Relaxed structures from a DFT study of Zr at the coincidence interface of Ir(111) with O-terminated α-quartz SiO2(0001)

They can include metastable forms and reference structures, such as a clean host or a free molecule. Learned potentials proposed many of the starting structures, and made any amorphous part.

A periodic cell (Ir78O48Si20Zr), relaxed in r2SCAN with the first 25 atoms held:
147
Lattice="9.5154 2.3545 0 -6.7967 7.0634 0 0.8996 0.0481 23.8872" pbc="T T T"
Ir -0.681 1.996 0.01
Ir 1.991 2.03 0.013
Ir 4.711 2.02 0.024
Ir 7.373 2.006 0.012
Ir -2.09 4.313 0.049
Ir -0.788 6.667 0.036
Ir 4.712 6.738 0.035
Ir 0.621 4.396 0.058
Si 3.661 5.939 20.969
Si 1.976 1.242 21.064
Si 6.921 3.018 21.11
Si -1.114 5.531 21.125
O 3.867 4.544 21.793
O -5.101 6.904 21.824
O 6.925 4.425 21.892
O 2.847 6.952 21.947
O -1.066 4.178 21.991
O 1.692 2.418 22.22
O -1.355 6.789 22.16
O 6.952 1.861 22.285
Ir 4.201 4.455 23.779
Ir -5.232 6.776 23.821
Ir 6.935 4.45 23.862
Ir -2.529 6.747 23.866
Ir 2.864 6.812 23.873
Ir 3.339 1.261 2.135
Ir 4.691 3.615 2.123
Ir 7.431 3.617 2.112
Ir -4.808 5.974 2.133
Ir 0.629 5.978 2.123
Ir 1.992 8.327 2.112
Ir 0.634 1.241 2.19
Ir -0.728 3.596 2.197
Ir 2.01 3.618 2.18
Ir -2.103 5.942 2.207
Ir 6.051 5.948 2.168
Ir 3.335 5.967 2.155
Ir -0.733 8.313 2.225
Ir 1.985 0.461 4.367
Ir -2.094 2.819 4.356
Ir 0.637 2.821 4.392
Ir 3.352 2.821 4.366
Ir 6.069 2.821 4.383
Ir 8.788 2.822 4.365
Ir -3.45 5.185 4.386
Ir -0.728 5.171 4.373
Ir 1.997 5.181 4.375
Ir 4.702 5.17 4.381
Ir -2.081 7.535 4.403
Ir 0.637 7.528 4.371
Ir 3.348 7.522 4.394
Ir -0.723 2.046 6.61
Ir 4.712 2.048 6.612
Ir 1.997 2.052 6.599
Ir 7.432 2.05 6.608
Ir -2.088 4.398 6.59
Ir 0.638 4.404 6.6
Ir 3.355 4.401 6.622
Ir 6.069 4.401 6.582
Ir -6.166 6.743 6.579
Ir -3.44 6.759 6.61
Ir -0.711 6.765 6.597
Ir 1.989 6.751 6.606
Ir 4.711 6.75 6.606
Ir 0.629 1.256 8.777
Ir 3.369 1.279 8.811
Ir -0.747 3.616 8.804
Ir 2 3.626 8.825
Ir 4.71 3.617 8.811
Ir 7.453 3.622 8.81
Ir -4.806 5.986 8.758
Ir -2.079 5.987 8.83
Ir 0.644 5.978 8.821
Ir 6.083 5.989 8.775
Ir -0.714 8.312 8.846
Ir 3.37 5.956 8.861
Ir 1.999 8.309 8.861
Ir 1.99 0.526 10.905
Ir 6.088 2.839 10.927
Ir -0.737 5.174 10.945
Ir -3.458 5.271 10.948
Ir 0.629 2.843 10.956
Ir -2.094 2.889 11.013
Ir 3.392 2.858 11.039
Ir 8.812 2.855 10.968
Ir 2.025 5.229 11.008
Ir 4.786 5.189 10.982
Ir 0.624 7.545 11.031
Ir -2.072 7.567 11.034
Ir 3.418 7.572 10.975
O -4.577 5.324 12.756
O 6.008 5.257 12.771
O 9.021 2.533 12.892
O -2.126 7.634 13.035
O 2.061 5.295 13.108
O 0.566 7.518 13.06
O 3.308 2.841 13.204
Zr 1.266 3.405 13.385
Si 5.602 6.538 13.731
O -0.616 2.747 13.795
Si 4.426 1.869 13.936
Si 1.115 6.347 13.951
Si -0.381 1.191 14.099
O 5.739 2.728 14.384
O 1.263 1.368 14.469
O -2.653 4.864 14.496
O 0.023 5.189 14.492
O 4.53 6.008 14.818
O 2.011 6.763 15.221
O 3.734 1.394 15.337
O 8.293 2.971 15.324
Si -1.35 5.016 15.425
Si 6.714 2.864 15.676
Si 2.224 1.107 15.776
Si 3.309 6.013 15.86
O 2.92 4.483 16.276
O -4.833 6.678 16.268
O -1.223 3.723 16.375
O -1.395 6.304 16.401
O 6.398 4.202 16.534
O 6.581 1.562 16.574
O 1.787 2.193 16.883
O 3.659 6.846 17.181
Si 7.357 5.211 17.375
Si -0.699 7.363 17.417
Si 2.452 3.527 17.526
Si 4.01 8.359 17.584
O 0.626 6.745 18.108
O 2.729 9.199 18.054
O 6.361 6.146 18.215
O -1.151 2.102 18.364
O 3.712 3.111 18.434
O 1.286 4.25 18.368
O -1.773 7.876 18.503
O -4.427 6.009 18.772
Si 9.176 3.301 19.119
Si 1.25 5.675 19.146
Si 4.465 2.043 19.399
Si -3.544 4.812 19.4
O 2.781 5.913 19.604
O 1.002 1.524 19.801
O -2.208 5.481 19.966
O 5.677 2.823 20.108
O 8.253 2.69 20.273
O 3.48 1.431 20.513
O 0.338 5.696 20.455
O 5.144 6.448 20.566

A periodic cell (Ir77O48Si20Zr), relaxed in r2SCAN with the first 25 atoms held:
146
Lattice="9.5154 2.3545 0 -6.7967 7.0634 0 0.8996 0.0481 23.8872" pbc="T T T"
Ir -0.681 1.996 0.01
Ir 1.991 2.03 0.013
Ir 4.711 2.02 0.024
Ir 7.373 2.006 0.012
Ir -2.09 4.313 0.049
Ir -0.788 6.667 0.036
Ir 4.712 6.738 0.035
Ir 0.621 4.396 0.058
Si 3.661 5.939 20.969
Si 1.976 1.242 21.064
Si 6.921 3.018 21.11
Si -1.114 5.531 21.125
O 3.867 4.544 21.793
O -5.101 6.904 21.824
O 6.925 4.425 21.892
O 2.847 6.952 21.947
O -1.066 4.178 21.991
O 1.692 2.418 22.22
O -1.355 6.789 22.16
O 6.952 1.861 22.285
Ir 4.201 4.455 23.779
Ir -5.232 6.776 23.821
Ir 6.935 4.45 23.862
Ir -2.529 6.747 23.866
Ir 2.864 6.812 23.873
Ir 3.323 1.264 2.136
Ir 4.673 3.614 2.118
Ir 7.405 3.607 2.12
Ir -4.829 5.971 2.142
Ir 0.609 5.974 2.129
Ir 1.971 8.32 2.118
Ir 0.61 1.234 2.19
Ir -0.752 3.59 2.199
Ir 1.986 3.609 2.183
Ir -2.122 5.935 2.202
Ir 6.025 5.944 2.171
Ir 3.313 5.962 2.156
Ir -0.766 8.308 2.23
Ir 1.933 0.451 4.37
Ir -2.14 2.812 4.367
Ir 0.587 2.81 4.399
Ir 3.297 2.816 4.379
Ir 6.024 2.804 4.397
Ir 8.739 2.816 4.364
Ir -3.5 5.175 4.387
Ir -0.78 5.161 4.38
Ir 1.942 5.17 4.38
Ir 4.652 5.162 4.376
Ir -2.146 7.516 4.414
Ir 0.583 7.518 4.37
Ir 3.295 7.513 4.402
Ir -0.806 2.035 6.626
Ir 1.921 2.024 6.613
Ir 4.638 2.038 6.606
Ir 7.346 2.036 6.61
Ir -2.161 4.382 6.611
Ir 0.56 4.387 6.609
Ir 3.28 4.376 6.604
Ir 5.988 4.393 6.583
Ir -3.506 6.744 6.619
Ir -0.796 6.749 6.601
Ir 1.913 6.733 6.614
Ir 4.639 6.743 6.613
Ir 3.273 9.09 6.595
Ir 0.547 1.249 8.786
Ir 4.602 3.581 8.786
Ir 7.346 3.617 8.832
Ir -4.933 5.958 8.801
Ir 0.552 5.963 8.827
Ir 3.254 5.985 8.825
Ir 5.972 5.977 8.803
Ir 1.919 8.3 8.807
Ir 3.25 1.247 8.884
Ir -0.828 3.594 8.855
Ir 1.892 3.589 8.875
Ir -2.193 5.966 8.857
Ir -0.83 8.283 8.851
Ir 1.858 0.51 10.943
Ir 6.005 2.839 10.943
Ir 8.67 2.851 10.909
Ir 4.644 5.147 10.89
Ir -3.607 5.2 10.936
Ir 1.882 5.155 10.947
Ir 0.474 2.828 11.048
Ir 3.29 2.85 11.037
Ir -0.839 5.187 10.966
Ir 0.486 7.533 10.981
Ir -2.254 2.883 11.085
Ir -2.193 7.536 11.075
Zr 3.114 7.457 12.03
O 9.878 2.429 12.613
O 2.383 5.541 12.897
O 5.047 7.434 12.856
O 0.211 2.68 13.033
O 3.464 2.93 13.014
O 1.075 7.601 13.001
O -2.036 7.69 13.05
O 6.734 5.369 13.074
Si 0.168 1.271 13.787
Si 4.501 2.014 13.86
Si 1.273 6.237 13.899
Si 5.933 6.498 13.893
O 5.879 2.822 14.2
O -0.006 5.392 14.344
O 1.488 1.032 14.634
O 8.41 3.23 14.676
O -2.612 5.159 14.686
O 4.782 5.936 14.881
O 2.204 6.663 15.142
O 3.91 1.674 15.338
Si 6.963 3.046 15.381
Si -1.204 5.271 15.454
Si 2.454 1.27 15.877
Si 3.531 6.074 15.884
O 6.703 4.358 16.305
O 6.931 1.787 16.396
O -1.065 3.951 16.375
O -1.136 6.562 16.398
O 3.216 4.623 16.477
O -4.303 6.948 16.678
O 1.851 2.423 16.831
O 3.795 7.131 17.045
Si -2.035 3.028 17.295
Si -0.494 7.701 17.341
Si 2.467 3.709 17.579
Si 4.17 8.558 17.654
O 9.637 2.357 17.95
O 6.375 6.239 18.118
O 1.23 4.508 18.244
O 0.729 7.09 18.215
O 5.117 1.154 18.316
O -1.112 2.269 18.365
O 3.558 3.255 18.668
O -4.546 5.976 19.022
Si 9.178 3.418 19.082
Si 1.247 5.865 19.131
Si 4.432 2.129 19.417
Si -3.548 4.776 19.418
O 2.791 5.996 19.601
O 0.971 1.602 19.852
O -2.209 5.463 19.968
O 8.2 2.737 20.168
O 5.612 2.86 20.211
O 0.323 5.761 20.435
O 3.481 1.344 20.466
O 5.193 6.319 20.565

A periodic cell (Ir77O48Si20Zr), relaxed in r2SCAN with the first 25 atoms held:
146
Lattice="9.5154 2.3545 0 -6.7967 7.0634 0 0.8996 0.0481 23.8872" pbc="T T T"
Ir -0.681 1.996 0.01
Ir 1.991 2.03 0.013
Ir 4.711 2.02 0.024
Ir 7.373 2.006 0.012
Ir -2.09 4.313 0.049
Ir -0.788 6.667 0.036
Ir 4.712 6.738 0.035
Ir 0.621 4.396 0.058
Si 3.661 5.939 20.969
Si 1.976 1.242 21.064
Si 6.921 3.018 21.11
Si -1.114 5.531 21.125
O 3.867 4.544 21.793
O -5.101 6.904 21.824
O 6.925 4.425 21.892
O 2.847 6.952 21.947
O -1.066 4.178 21.991
O 1.692 2.418 22.22
O -1.355 6.789 22.16
O 6.952 1.861 22.285
Ir 4.201 4.455 23.779
Ir -5.232 6.776 23.821
Ir 6.935 4.45 23.862
Ir -2.529 6.747 23.866
Ir 2.864 6.812 23.873
Ir 3.326 1.256 2.135
Ir 4.672 3.616 2.112
Ir 7.411 3.61 2.121
Ir -4.824 5.97 2.138
Ir 0.609 5.971 2.131
Ir 1.975 8.321 2.118
Ir 0.613 1.236 2.19
Ir -0.746 3.594 2.2
Ir 1.99 3.608 2.181
Ir -2.118 5.939 2.208
Ir 6.029 5.944 2.174
Ir 3.316 5.959 2.157
Ir -0.752 8.306 2.226
Ir 1.942 0.453 4.37
Ir -2.13 2.809 4.364
Ir 0.598 2.81 4.4
Ir 3.309 2.807 4.363
Ir 6.027 2.811 4.379
Ir 8.748 2.815 4.366
Ir -3.49 5.178 4.386
Ir -0.781 5.156 4.394
Ir 1.952 5.168 4.38
Ir 4.661 5.159 4.39
Ir -2.124 7.533 4.412
Ir 0.602 7.512 4.383
Ir 3.308 7.514 4.391
Ir -0.791 2.039 6.629
Ir 1.94 2.033 6.621
Ir 4.653 2.038 6.599
Ir 7.364 2.039 6.61
Ir -2.141 4.381 6.608
Ir 0.575 4.386 6.614
Ir 3.294 4.382 6.608
Ir 6.002 4.39 6.588
Ir -6.224 6.741 6.59
Ir -3.495 6.739 6.618
Ir 1.926 6.734 6.613
Ir 4.657 6.735 6.607
Ir -0.781 6.75 6.594
Ir 0.56 1.267 8.79
Ir 4.636 3.623 8.809
Ir 7.355 3.62 8.835
Ir 3.315 5.939 8.834
Ir 5.984 5.942 8.813
Ir -4.875 5.952 8.765
Ir 0.553 5.952 8.825
Ir -0.813 8.281 8.838
Ir 1.893 8.304 8.786
Ir 3.268 1.243 8.878
Ir -0.809 3.594 8.865
Ir 1.921 3.6 8.879
Ir -2.164 5.963 8.851
Ir 6.032 2.829 10.92
Ir -3.556 5.206 10.936
Ir 3.278 7.539 10.866
Ir 1.871 0.478 10.97
Ir -2.263 2.825 11.029
Ir 3.296 2.841 10.992
Ir 8.686 2.822 10.954
Ir -0.844 5.172 10.967
Ir 1.901 5.172 10.951
Ir 0.559 7.525 11.027
Ir 0.509 2.845 11.071
Ir -2.162 7.554 11.056
Zr 4.401 5.1 12.37
O 9.917 2.397 12.583
O 5.099 7.255 12.793
O 3.875 3.179 13.028
O 2.357 5.336 12.961
O 0.765 7.473 13.023
O 0.277 2.641 13.06
O 6.54 5.247 13.08
O -2.113 7.712 13.06
Si 0.315 1.196 13.771
Si 4.713 2.023 13.882
Si 1.288 6.216 13.859
Si 6.02 6.539 13.942
O 6.136 2.724 14.212
O 0.088 5.276 14.421
O 1.687 0.981 14.583
O 4.715 5.817 14.698
O 8.624 3.212 14.788
O -2.537 5.127 14.764
O 2.191 6.683 15.119
O 4.044 1.836 15.34
Si 7.151 3.058 15.427
Si -1.093 5.303 15.517
Si 2.549 1.503 15.823
Si 3.57 6.25 15.824
O 6.812 4.455 16.201
O -1.057 6.692 16.31
O 7.028 1.905 16.549
O 1.899 2.83 16.464
O -1.029 4.078 16.555
O 4.131 7.532 16.573
O 3.365 4.989 16.772
O -4.187 7.436 16.954
Si -2.011 3.051 17.326
Si -0.41 7.735 17.365
Si 2.526 3.845 17.551
Si -5.229 6.397 17.599
O 9.654 2.352 17.94
O 6.334 6.168 18.145
O 0.814 7.049 18.172
O 1.252 4.465 18.321
O -1.119 2.237 18.374
O -1.579 8.154 18.395
O 3.567 3.126 18.538
O -4.554 5.915 18.961
Si 9.174 3.389 19.088
Si 1.266 5.853 19.152
Si 4.453 2.099 19.407
Si -3.55 4.751 19.423
O 2.819 5.992 19.589
O 0.968 1.582 19.847
O -2.2 5.44 19.951
O 8.191 2.704 20.161
O 5.598 2.89 20.209
O 0.323 5.796 20.44
O 3.479 1.344 20.458
O 5.195 6.341 20.599

A periodic cell (Ir77O48Si20Zr), relaxed in r2SCAN with the first 25 atoms held:
146
Lattice="9.5154 2.3545 0 -6.7967 7.0634 0 0.8996 0.0481 23.8872" pbc="T T T"
Ir -0.681 1.996 0.01
Ir 1.991 2.03 0.013
Ir 4.711 2.02 0.024
Ir 7.373 2.006 0.012
Ir -2.09 4.313 0.049
Ir -0.788 6.667 0.036
Ir 4.712 6.738 0.035
Ir 0.621 4.396 0.058
Si 3.661 5.939 20.969
Si 1.976 1.242 21.064
Si 6.921 3.018 21.11
Si -1.114 5.531 21.125
O 3.867 4.544 21.793
O -5.101 6.904 21.824
O 6.925 4.425 21.892
O 2.847 6.952 21.947
O -1.066 4.178 21.991
O 1.692 2.418 22.22
O -1.355 6.789 22.16
O 6.952 1.861 22.285
Ir 4.201 4.455 23.779
Ir -5.232 6.776 23.821
Ir 6.935 4.45 23.862
Ir -2.529 6.747 23.866
Ir 2.864 6.812 23.873
Ir 3.334 1.258 2.136
Ir 4.682 3.62 2.121
Ir 7.42 3.612 2.116
Ir -4.813 5.97 2.139
Ir 0.622 5.974 2.126
Ir 1.987 8.327 2.112
Ir 0.626 1.237 2.193
Ir -0.74 3.592 2.201
Ir 2.002 3.612 2.18
Ir -2.109 5.936 2.211
Ir 6.045 5.939 2.178
Ir 3.33 5.963 2.155
Ir -0.742 8.314 2.232
Ir 1.967 0.457 4.377
Ir -2.095 2.81 4.378
Ir 0.627 2.817 4.4
Ir 3.335 2.813 4.364
Ir 6.042 2.81 4.399
Ir 8.771 2.818 4.36
Ir -3.464 5.182 4.389
Ir -0.743 5.165 4.383
Ir 1.98 5.174 4.381
Ir 4.683 5.173 4.398
Ir -2.098 7.528 4.406
Ir 0.622 7.52 4.372
Ir 3.331 7.519 4.393
Ir -0.753 2.044 6.623
Ir 1.976 2.039 6.621
Ir 4.689 2.049 6.615
Ir 7.411 2.051 6.603
Ir -2.108 4.39 6.617
Ir 0.614 4.393 6.611
Ir 3.331 4.39 6.624
Ir 6.042 4.398 6.576
Ir 1.969 6.741 6.608
Ir 4.689 6.743 6.614
Ir -6.187 6.753 6.587
Ir -3.463 6.75 6.618
Ir -0.742 6.758 6.609
Ir 3.307 1.247 8.842
Ir 0.639 1.257 8.829
Ir -0.759 3.595 8.848
Ir 4.677 3.604 8.823
Ir 7.418 3.616 8.818
Ir -4.854 6.013 8.785
Ir -2.114 5.982 8.823
Ir 0.617 5.962 8.83
Ir 6.046 5.984 8.791
Ir -0.743 8.309 8.842
Ir 1.958 8.322 8.793
Ir 1.955 3.581 8.893
Ir 3.326 5.928 8.866
Ir 6.066 2.823 10.941
Ir 8.762 2.818 10.92
Ir -3.535 5.276 10.904
Ir 3.299 7.523 10.886
Ir 0.554 2.825 11.038
Ir -2.159 2.888 11.016
Ir 3.353 2.853 10.997
Ir -0.787 5.173 10.959
Ir 1.976 5.163 11.02
Ir 4.735 5.236 11.011
Ir -2.042 7.524 11.009
Ir 0.623 7.554 11.05
Zr 2.359 0.598 12.42
O 9.747 2.454 12.71
O 6.067 5.405 12.818
O -4.229 5.599 12.877
O 3.215 2.573 13.048
O 2.048 5.223 12.976
O 0.646 7.508 13.042
O 0.085 2.68 13.06
O -2.315 7.554 13.119
Si -0.041 1.283 13.824
Si 1.063 6.166 13.842
Si 5.666 6.646 13.814
Si 4.454 1.931 13.927
O 5.772 2.811 14.214
O -0.224 5.3 14.325
O 1.457 1.049 14.526
O 4.406 6.16 14.673
O 8.291 3.287 14.82
O -2.735 4.862 14.807
O 1.862 6.588 15.194
O 3.847 1.592 15.396
Si 6.823 3.006 15.46
Si -1.303 5.124 15.497
Si 3.268 6.091 15.804
Si 2.36 1.227 15.885
O 6.781 1.69 16.375
O -1.088 3.809 16.42
O 6.532 4.299 16.393
O 3.147 4.583 16.371
O -1.27 6.422 16.456
O -4.484 6.855 16.566
O 1.776 2.383 16.821
O 3.615 7.068 17.027
Si -2.116 2.957 17.34
Si -0.578 7.581 17.343
Si 2.455 3.684 17.526
Si 4.056 8.477 17.628
O 9.566 2.323 17.959
O 6.337 6.235 18.132
O 1.245 4.468 18.245
O 0.692 7.024 18.182
O -1.721 8.13 18.346
O -1.213 2.193 18.421
O 3.588 3.215 18.567
O -4.578 5.955 18.954
Si 9.156 3.381 19.114
Si 1.247 5.831 19.123
Si 4.436 2.12 19.398
Si -3.563 4.792 19.42
O 2.788 5.984 19.598
O 0.971 1.58 19.835
O -2.227 5.483 19.973
O 8.228 2.688 20.226
O 5.636 2.861 20.161
O 0.319 5.737 20.424
O 3.476 1.379 20.467
O 5.184 6.346 20.576

A periodic cell (Ir78O48Si20Zr), relaxed in r2SCAN with the first 25 atoms held:
147
Lattice="9.5154 2.3545 0 -6.7967 7.0634 0 0.8996 0.0481 23.8872" pbc="T T T"
Ir -0.681 1.996 0.01
Ir 1.991 2.03 0.013
Ir 4.711 2.02 0.024
Ir 7.373 2.006 0.012
Ir -2.09 4.313 0.049
Ir -0.788 6.667 0.036
Ir 4.712 6.738 0.035
Ir 0.621 4.396 0.058
Si 3.661 5.939 20.969
Si 1.976 1.242 21.064
Si 6.921 3.018 21.11
Si -1.114 5.531 21.125
O 3.867 4.544 21.793
O -5.101 6.904 21.824
O 6.925 4.425 21.892
O 2.847 6.952 21.947
O -1.066 4.178 21.991
O 1.692 2.418 22.22
O -1.355 6.789 22.16
O 6.952 1.861 22.285
Ir 4.201 4.455 23.779
Ir -5.232 6.776 23.821
Ir 6.935 4.45 23.862
Ir -2.529 6.747 23.866
Ir 2.864 6.812 23.873
Ir 3.325 1.259 2.133
Ir 4.673 3.619 2.111
Ir 7.414 3.607 2.116
Ir -4.823 5.972 2.136
Ir 0.614 5.977 2.129
Ir 1.982 8.328 2.111
Ir 0.618 1.238 2.186
Ir -0.745 3.592 2.196
Ir 1.992 3.614 2.177
Ir -2.118 5.935 2.203
Ir 6.031 5.943 2.169
Ir 3.32 5.964 2.153
Ir -0.756 8.313 2.221
Ir 1.949 0.457 4.366
Ir -2.126 2.817 4.357
Ir 0.604 2.818 4.39
Ir 3.313 2.811 4.362
Ir 6.03 2.814 4.379
Ir 8.753 2.823 4.36
Ir -3.484 5.18 4.38
Ir -0.763 5.166 4.375
Ir 1.958 5.173 4.375
Ir 4.666 5.163 4.379
Ir -2.12 7.527 4.397
Ir 0.596 7.524 4.363
Ir 3.311 7.517 4.39
Ir -0.782 2.025 6.599
Ir 1.944 2.04 6.605
Ir 4.663 2.046 6.599
Ir 7.372 2.04 6.595
Ir -2.142 4.384 6.603
Ir 0.582 4.394 6.606
Ir 3.304 4.392 6.603
Ir 6.014 4.391 6.573
Ir -6.218 6.746 6.577
Ir -3.5 6.748 6.604
Ir 1.947 6.744 6.594
Ir 4.664 6.745 6.605
Ir -0.779 6.755 6.596
Ir 0.571 1.274 8.783
Ir 3.258 1.26 8.845
Ir -0.791 3.578 8.812
Ir 4.638 3.6 8.783
Ir 7.391 3.625 8.828
Ir -4.863 5.972 8.783
Ir -2.142 5.97 8.796
Ir 0.576 5.969 8.796
Ir 3.271 5.963 8.813
Ir 6.024 5.973 8.801
Ir -0.785 8.309 8.821
Ir 1.907 8.325 8.785
Ir 1.91 3.61 8.867
Ir 6.03 2.865 10.928
Ir -0.782 5.166 10.925
Ir 4.653 5.192 10.915
Ir 3.286 7.504 10.906
Ir 1.877 0.492 10.954
Ir 8.707 2.827 10.96
Ir 3.311 2.866 11.008
Ir -3.552 5.205 10.954
Ir 1.939 5.199 10.985
Ir 0.562 7.544 11.041
Ir -2.163 7.635 10.982
Ir -2.196 2.839 11.06
Ir 0.52 2.844 11.058
O 0.458 0.046 12.612
O 3.498 3.064 13.007
O 2.205 5.264 12.962
O -3.509 5.399 13.001
O 0.335 2.652 13.064
O 7.03 5.341 13.139
O -2.165 7.846 13.081
Zr -1.422 6.025 13.228
O 0.416 7.214 13.21
Si 0.284 1.213 13.777
Si 4.529 2.229 13.873
Si 6.163 6.41 13.927
Si 1.379 6.14 13.971
O 5.974 2.9 14.143
O 1.559 1.035 14.749
O 8.514 3.181 14.695
O 0.118 5.257 14.698
O 4.825 5.962 14.672
O -2.316 4.898 14.985
O 2.289 6.717 15.149
O 4.017 1.798 15.347
Si 7.056 3.006 15.347
Si 3.735 6.381 15.798
Si 2.503 1.643 15.879
Si -0.965 5.036 15.921
O 6.912 1.684 16.279
O 6.751 4.283 16.324
O 2.017 3.091 16.383
O 4.222 7.734 16.484
O -1.057 6.407 16.717
O -0.892 3.705 16.762
O 3.58 5.163 16.824
O 2.525 0.633 17.123
Si -0.46 7.757 17.416
Si 2.612 4.07 17.523
Si 7.418 5.216 17.465
Si -5.232 6.508 17.617
O 9.599 2.35 17.965
O 1.271 4.76 18.116
O 6.31 6.192 18.115
O 5.123 1.28 18.28
O 0.781 7.317 18.353
O 3.492 3.301 18.625
O 8.143 4.428 18.637
O -4.554 5.939 18.944
Si 9.136 3.297 19.194
Si 1.265 6.004 19.16
Si 4.406 2.213 19.395
Si -3.559 4.77 19.414
O 2.82 6.051 19.591
O 0.943 1.569 19.857
O -2.201 5.447 19.941
O 5.624 2.921 20.168
O 8.245 2.556 20.297
O 3.467 1.393 20.427
O 0.322 5.761 20.422
O 5.192 6.341 20.577

A periodic cell (Ir78O48Si20Zr), relaxed in r2SCAN with the first 25 atoms held:
147
Lattice="9.5154 2.3545 0 -6.7967 7.0634 0 0.8996 0.0481 23.8872" pbc="T T T"
Ir -0.681 1.996 0.01
Ir 1.991 2.03 0.013
Ir 4.711 2.02 0.024
Ir 7.373 2.006 0.012
Ir -2.09 4.313 0.049
Ir -0.788 6.667 0.036
Ir 4.712 6.738 0.035
Ir 0.621 4.396 0.058
Si 3.661 5.939 20.969
Si 1.976 1.242 21.064
Si 6.921 3.018 21.11
Si -1.114 5.531 21.125
O 3.867 4.544 21.793
O -5.101 6.904 21.824
O 6.925 4.425 21.892
O 2.847 6.952 21.947
O -1.066 4.178 21.991
O 1.692 2.418 22.22
O -1.355 6.789 22.16
O 6.952 1.861 22.285
Ir 4.201 4.455 23.779
Ir -5.232 6.776 23.821
Ir 6.935 4.45 23.862
Ir -2.529 6.747 23.866
Ir 2.864 6.812 23.873
Ir 3.359 1.249 2.13
Ir 4.709 3.6 2.119
Ir 7.449 3.607 2.112
Ir -4.792 5.966 2.129
Ir 0.646 5.962 2.123
Ir 3.352 5.954 2.144
Ir 2.012 8.316 2.112
Ir 0.655 1.227 2.186
Ir -0.71 3.582 2.192
Ir 2.026 3.605 2.174
Ir -2.084 5.928 2.208
Ir 6.07 5.938 2.166
Ir -0.711 8.301 2.224
Ir -2.056 2.794 4.352
Ir 0.679 2.795 4.382
Ir 3.394 2.799 4.356
Ir 6.111 2.798 4.381
Ir 8.83 2.795 4.362
Ir -0.691 5.147 4.367
Ir 4.747 5.146 4.374
Ir -3.412 5.156 4.38
Ir 2.043 5.154 4.374
Ir -4.771 7.497 4.361
Ir -2.042 7.51 4.398
Ir 0.679 7.503 4.362
Ir 3.392 7.493 4.382
Ir -0.659 2.012 6.589
Ir 2.066 2.01 6.58
Ir 4.776 2.005 6.602
Ir 7.486 2.014 6.596
Ir -2.027 4.36 6.603
Ir 0.688 4.363 6.585
Ir 3.403 4.369 6.591
Ir 6.132 4.372 6.588
Ir -6.105 6.715 6.587
Ir -3.378 6.71 6.605
Ir -0.661 6.718 6.588
Ir 2.048 6.718 6.595
Ir 4.769 6.717 6.595
Ir -4.728 5.925 8.744
Ir 0.717 1.22 8.769
Ir 3.455 1.239 8.793
Ir -0.653 3.577 8.773
Ir 2.091 3.585 8.806
Ir 4.772 3.592 8.79
Ir 7.529 3.585 8.784
Ir -2.008 5.947 8.843
Ir 0.731 5.918 8.783
Ir 6.169 5.922 8.843
Ir -0.627 8.27 8.807
Ir 2.093 8.258 8.826
Ir 3.449 5.909 8.869
Ir 2.101 0.469 10.891
Ir 0.742 2.798 10.91
Ir 6.181 2.81 10.908
Ir 8.941 2.784 10.941
Ir -0.633 5.127 10.927
Ir -1.906 2.794 11.026
Ir 3.458 2.789 10.968
Ir 2.089 5.105 11.01
Ir 4.898 5.123 11.017
Ir -3.352 5.212 10.978
Ir 0.778 7.434 10.972
Ir -1.967 7.495 11.047
Ir 3.519 7.518 10.976
O 4.739 7.752 12.723
O 3.17 2.697 12.948
O 8.918 2.614 12.987
O 2.058 5.001 13.011
O 5.334 5.21 12.976
O -1.278 2.808 13.07
O 0.824 7.243 13.078
Zr 6.864 1.997 13.223
O -1.749 7.882 13.198
Si 5.285 6.61 13.78
Si -0.652 1.617 13.904
Si 4.08 1.897 13.945
Si 1.066 5.846 13.912
O -0.335 5.15 14.289
O -2.919 4.946 14.466
O 5.304 2.837 14.647
O 0.711 1.815 14.709
O 7.703 3.28 14.918
O 4.339 6.284 15.035
O 3.287 1.269 15.169
Si -1.563 5.019 15.326
O 1.712 6.333 15.311
Si 1.796 1.238 15.759
Si 6.403 2.992 15.869
Si 3.126 5.991 16.009
O -1.455 3.633 16.191
O -5.242 6.766 16.164
O 6.57 1.516 16.441
O -1.466 6.245 16.404
O 3.091 4.438 16.47
O 6.267 4.154 16.929
O 1.752 2.191 17.046
O 3.294 6.973 17.272
Si -0.76 7.345 17.366
Si 7.286 5.332 17.454
Si 2.422 3.531 17.641
Si 3.79 8.468 17.567
O 9.368 2.343 18.038
O 6.314 6.384 18.141
O 0.547 6.814 18.143
O 1.208 4.327 18.337
O -1.851 7.956 18.381
O -1.164 2.363 18.483
O 3.613 3.149 18.64
O -4.572 6.113 18.708
Si 1.22 5.729 19.144
Si 9.147 3.482 19.156
Si 4.44 2.021 19.436
Si -3.624 4.973 19.381
O 2.748 5.91 19.622
O 1.02 1.607 19.808
O -2.267 5.572 19.994
O 5.7 2.755 20.102
O 8.276 2.79 20.296
O 3.501 1.34 20.545
O 0.322 5.716 20.457
O 5.11 6.501 20.507
